VPO3, sheet, two layers, turned 180°, O over O; r2SCAN+rVV10 (remark: doubtful: the cells may be in different spin or electronic states, so their differences needn't come from the stated change); net magnetization 0.6 Bohr magnetons per atom
CoNi3Fe3Mn in No. 38, 1/1 superlattice; GGA-PBE; net magnetization 1.9 Bohr magnetons per atom
Ag2MnCoO4 in P-3m1, 1 + 1 superlattice; WC; net magnetization 0.3 Bohr magnetons per atom
CuNiCo in No. 156; DFT-LDA; net magnetization 0.7 Bohr magnetons per atom